Sn2S3Se (Cm), sheet, 3 layers | r²SCAN+rVV10 (remark: doubtful) | ionization potential 6.34 eV
Fe₂CoNi (Pmmm) | PBE (remark: without LO-TO splitting) | highest-frequency Γ mode without LO–TO splitting 295 1/cm